SrCaMnSe3 (Cmcm) by r2SCAN+rVV10 (remark: has imaginary modes) => lowest phonon frequency ω_min (imaginary shown as negative) -30 cm^-1, highest lattice vibrational frequency 268 cm^-1, maximum longitudinal phonon frequency at the Gamma point 268 cm^-1
BaSrInNbO6 (F-43m) by r2SCAN meta-GGA (remark: has imaginary modes) => lowest phonon frequency ω_min (imaginary shown as negative) -123 cm^-1, highest lattice vibrational frequency 826 cm^-1
ZrMoO5 (C2/c) by r2SCAN meta-GGA (remark: has imaginary modes) => lowest phonon frequency ω_min (imaginary shown as negative) -17 cm^-1, highest lattice vibrational frequency 980 cm^-1, maximum longitudinal phonon frequency at the Gamma point 974 cm^-1
rubidium aluminum sulfate (P-3m1) by r2SCAN meta-GGA (remark: has imaginary modes) => lowest phonon frequency ω_min (imaginary shown as negative) -139 cm^-1, highest lattice vibrational frequency 1316 cm^-1, maximum longitudinal phonon frequency at the Gamma point 1315 cm^-1
Li2NiMn2O6 (Cmce) by r2SCAN+U (remark: has imaginary modes) => lowest phonon frequency ω_min (imaginary shown as negative) -147 cm^-1, highest lattice vibrational frequency 690 cm^-1, maximum longitudinal phonon frequency at the Gamma point 684 cm^-1
SrNiRuO6 (C2) by r2SCAN+U (remark: has imaginary modes) => lowest phonon frequency ω_min (imaginary shown as negative) -35 cm^-1
CrTi2F9 (C2) by r2SCAN+U (remark: has imaginary modes) => lowest phonon frequency ω_min (imaginary shown as negative) -51 cm^-1, highest lattice vibrational frequency 705 cm^-1, maximum longitudinal phonon frequency at the Gamma point 705 cm^-1
langasite-type La3Zn3Ge2SbO14 by r2SCAN meta-GGA (remark: has imaginary modes) => lowest phonon frequency ω_min (imaginary shown as negative) -57 cm^-1, highest lattice vibrational frequency 794 cm^-1, maximum longitudinal phonon frequency at the Gamma point 794 cm^-1
SrCu2F8 (I422) by r2SCAN meta-GGA (remark: has imaginary modes) => lowest phonon frequency ω_min (imaginary shown as negative) -46 cm^-1, highest lattice vibrational frequency 714 cm^-1, maximum longitudinal phonon frequency at the Gamma point 714 cm^-1
Ta2MoSeS5 (Cm) by r2SCAN+rVV10 (remark: has imaginary modes) => lowest phonon frequency ω_min (imaginary shown as negative) -79 cm^-1, highest lattice vibrational frequency 395 cm^-1
BaAg2GeF8 (P2/m) by r2SCAN meta-GGA (remark: has imaginary modes) => lowest phonon frequency ω_min (imaginary shown as negative) -11 cm^-1, highest lattice vibrational frequency 637 cm^-1, maximum longitudinal phonon frequency at the Gamma point 635 cm^-1
Y5V2O12 (P-1) by r2SCAN+U (remark: has imaginary modes) => lowest phonon frequency ω_min (imaginary shown as negative) -330 cm^-1, highest lattice vibrational frequency 759 cm^-1
SrMnN3 (Cmcm) by r2SCAN meta-GGA (remark: has imaginary modes) => lowest phonon frequency ω_min (imaginary shown as negative) -134 cm^-1, highest lattice vibrational frequency 1401 cm^-1
WMo2Se2S4 (P3m1) by r2SCAN+rVV10 (remark: has imaginary modes) => lowest phonon frequency ω_min (imaginary shown as negative) -11 cm^-1, highest lattice vibrational frequency 466 cm^-1
CaV(AsO4)2 (C2/m) by r2SCAN+U (remark: has imaginary modes) => lowest phonon frequency ω_min (imaginary shown as negative) -58 cm^-1, highest lattice vibrational frequency 952 cm^-1, maximum longitudinal phonon frequency at the Gamma point 951 cm^-1
Rb2Mo(IO3)6 (R-3) by r2SCAN meta-GGA (remark: has imaginary modes) => lowest phonon frequency ω_min (imaginary shown as negative) -117 cm^-1, highest lattice vibrational frequency 835 cm^-1, maximum longitudinal phonon frequency at the Gamma point 835 cm^-1
arsenic triselenide (P-3m1) by r2SCAN+rVV10 (remark: has imaginary modes) => lowest phonon frequency ω_min (imaginary shown as negative) -61 cm^-1, highest lattice vibrational frequency 257 cm^-1
Mo3Al2C (P4132) by r2SCAN meta-GGA (remark: has imaginary modes) => lowest phonon frequency ω_min (imaginary shown as negative) -64 cm^-1, highest lattice vibrational frequency 673 cm^-1
MgGeSe3 (P2_1/m) by r2SCAN+rVV10 (remark: has imaginary modes) => lowest phonon frequency ω_min (imaginary shown as negative) -22 cm^-1, highest lattice vibrational frequency 343 cm^-1, maximum longitudinal phonon frequency at the Gamma point 343 cm^-1
BaMgAs2 (Fmm2) by r2SCAN+rVV10 (remark: has imaginary modes) => lowest phonon frequency ω_min (imaginary shown as negative) -118 cm^-1
FeGeAsO (P4/nmm) by r2SCAN+rVV10 (remark: has imaginary modes) => lowest phonon frequency ω_min (imaginary shown as negative) -57 cm^-1, highest lattice vibrational frequency 502 cm^-1
delta-molybdenum mononitride (P6_3mc) by r2SCAN meta-GGA (remark: has imaginary modes) => lowest phonon frequency ω_min (imaginary shown as negative) -106 cm^-1, highest lattice vibrational frequency 646 cm^-1
Li4(O2)3 (Cc) by r2SCAN meta-GGA (remark: has imaginary modes) => lowest phonon frequency ω_min (imaginary shown as negative) -54 cm^-1
lanthanum hafnium oxynitride (I2_12_12_1) by r2SCAN meta-GGA (remark: has imaginary modes) => lowest phonon frequency ω_min (imaginary shown as negative) -63 cm^-1, highest lattice vibrational frequency 859 cm^-1, maximum longitudinal phonon frequency at the Gamma point 859 cm^-1